* orthorhombic V3O7 (trivanadium heptoxide) (space group Pmmn, No. 59): r²SCAN+U+rVV10 volume 12.1 Å3/atom